Calculated properties

dried amorphous SiO2, with strained, exposed Si and 1.4 free OH per nm², reaction [C4H9S]* + HfCl4 → Cl* + [C4H9S]HfCl3 at a full inhibitor layer of butanethiol (bound by BuSH → C4H9S* + H*; 0.7 per nm²), 1.45 nm² cell by rev-vdW-DF2//r²SCAN+rVV10 (remark: not checked against measurements; one patch of a glass that a learned potential made; the slab has a lower form) → energy of the transition state with respect to the separated reactants 0.63 eV, reaction barrier from the adsorbed state 1.43 eV, reaction energy to the adsorbed products, relative to the separated reactants 0.06 eV, overall reaction energy, separated reactants to separated products 0.67 eV